Al2Ga3N3SbAs in Cm by PET-OMat-S (machine-learned potential) => bulk modulus B 98 GPa
Sn3Si5 in P3m1 by GFN1-xTB (tight binding) => bulk modulus B 58 GPa
CaCoGa4 in Cmcm by SevenNet-0 (machine-learned potential) => bulk modulus B 61 GPa
Zn5Cu4Pd in P4/mmm by MACE-MPA-0 (machine-learned potential) => bulk modulus B 114 GPa
GaIn3NAs3 in Cm by PET-OMat-S (machine-learned potential) => bulk modulus B 58 GPa
Sc4Pt3Ga in R-3m by PBEsol => bulk modulus B 132 GPa
Al2Cu2Co3 in R3m by MACE-MPA-0 (machine-learned potential) => bulk modulus B 142 GPa
MnZrBa2O6 in Fm-3m by r²SCAN (remark: not the ground state) => bulk modulus B 173 GPa
AlNaI4 in I-4 by PET-OMAD-S (machine-learned potential) (remark: doubtful: it relaxed to a cell whose proportions differ from the given one's by over 8%) => bulk modulus B 4 GPa
Ta2TiHfGe2 in I4mm by r²SCAN => bulk modulus B 162 GPa
Ti3Cu4Si4 in Immm by PET-OMAD-S (machine-learned potential) => bulk modulus B 146 GPa
Hg3CdSe3S in R3m by PET-MAD-S 1.6 (machine-learned potential) => bulk modulus B 49 GPa
Ni2Co2Ce3LaN2 in Fmmm by SevenNet-l3i5 (machine-learned potential) => bulk modulus B 107 GPa
Ni4CoRh4 in I4/mmm by PET-OMat-S (machine-learned potential) => bulk modulus B 197 GPa
SnCo2Zr2 in P4/mbm by PBEsol => bulk modulus B 155 GPa
delafossite InCuO2 in R-3m by optPBE-vdW => bulk modulus B 119 GPa
Mg2Pd5Au5 in C2/m by SevenNet-l3i5 (machine-learned potential) => bulk modulus B 128 GPa
Y4Sc3 in I4/mmm by PET-OMAD-S (machine-learned potential) => bulk modulus B 41 GPa
V2CrCo in P4/mmm by PET-OMat-S (machine-learned potential) => bulk modulus B 202 GPa
GaAgMg2Se3S in Cm by SevenNet-l3i5 (machine-learned potential) => bulk modulus B 48 GPa
CoFe3NbZr in R3m by PET-OMat-S (machine-learned potential) (remark: not the ground state) => bulk modulus B 141 GPa
Al3NiRh2Zr2Hf in Amm2 by MACE-MPA-0 (machine-learned potential) => bulk modulus B 148 GPa
Pd5Yb in P6/mmm by SevenNet-0 (machine-learned potential) => bulk modulus B 123 GPa
Ti2WP2 in P4/mbm by HSE06 => bulk modulus B 202 GPa
InScLi2Te4 in Fdd2 by PET-OMAD-S (machine-learned potential) => bulk modulus B 40 GPa
Sr4Rb3CsSb4 in I4mm by HSE06 => bulk modulus B 16 GPa
Ge13Si in R3 by PET-OMAD-S (machine-learned potential) => bulk modulus B 66 GPa
Sn2TaS3Se3 in P3m1 by rVV10 => bulk modulus B 38 GPa
VTi2Ge6 in C222 by PBEsol => bulk modulus B 135 GPa
Al3Rh3IrCo2Ti3 in Imm2 by MACE-MPA-0 (machine-learned potential) (remark: doubtful: it relaxed to a cell whose proportions differ from the given one's by over 8%) => bulk modulus B 207 GPa
TaMo5 in P-3m1 by PET-MAD-S 1.6 (machine-learned potential) => bulk modulus B 176 GPa
SnCoMg in P4/nmm by PBEsol => bulk modulus B 74 GPa